When interstitial C in c-silicon (charge -1, spin 1/2, about Cs symmetry, nucleus: Si with 4 Si at 2.37 to 2.44 Å, 3.36 Å from the atom with the most spin) is calculated with DFT-HSE06 (remark: the isotropic part lacks core polarization), the smallest-magnitude principal value of the ²⁹Si hyperfine tensor is -56.4 MHz, the ²⁹Si A-tensor principal component of second-largest magnitude is -62.4 MHz and the largest-magnitude principal value of the ²⁹Si hyperfine tensor is -65.4 MHz.